{"compound": "thermal ALD of Cu on Cu(111) from Cu(hfac)(cod), then chd", "system": "doses: 10 Pa for 2 s then 100 Pa for 10 s, with 5 s purges, chd: 1,3-cyclohexadiene, cod: 1,5-cyclooctadiene, hfac: hexafluoroacetylacetonate", "method": "a mean-field microkinetic model on r2SCAN+rVV10//rev-vdW-DF2 (worse than guessing on published processes)", "remark": "this model missed its lab check; the precursor already loosens a ligand as it lands; the model has no sink for the precursor's carbon, so any that stays limits growth; the window has gaps; near this end, growth that counts as self-limited may still rise with the dose", "bottom of the ALD process temperature window, scan of 50–400 °C [°C]": 125}
{"compound": "three-step thermal ALD of CoSi2 with Co2(CO)8, SiH4 and H2 pulses, in that order, on Si-terminated CoSi2(111)", "system": "doses: 10 Pa for 2 s then 100 Pa for 10 s then 100 Pa for 10 s, with 5 s purges", "method": "a mean-field microkinetic model on RPBE//rev-vdW-DF2 (worse than guessing on published processes)", "remark": "this model missed its lab check; growth from the precursor alone may be false; the model has no sink for the precursor's carbon, so any that stays limits growth", "bottom of the ALD process temperature window, scan of 50–400 °C [°C]": 250}
{"compound": "thermal ALD of TiN on N/Ti-terminated TiN(100) from Ti(N(CH3)2)3Cp, then H2, then NH3", "system": "doses: 10 Pa for 2 s then 100 Pa for 10 s then 100 Pa for 10 s, with 5 s purges", "method": "a mean-field microkinetic model on optB88-vdW//rev-vdW-DF2 (worse than guessing on published processes)", "remark": "this model missed its lab check; the model lacks some of a nitride's states, so a lack of growth may be false; growth from the precursor alone may be false; the model has no sink for the precursor's carbon, so any that stays limits growth", "bottom of the ALD process temperature window, scan of 50–400 °C [°C]": 375}